PBE predicts that Sr2HfTiO6 in I4/m, no. 87 (ε_[110] = +1%, uniaxial) (remark: doubtful) has a hole mass (harmonic mean over directions) of 1.865 m_e.